Calculated properties

Crystal & Symmetry & Theory & Volume [Å³ per atom] \\
\hline
MnFe$_{3}$N$_{4}$ & P$\bar{4}$3m, No. 215 & DFT-r2SCAN & 10.9 \\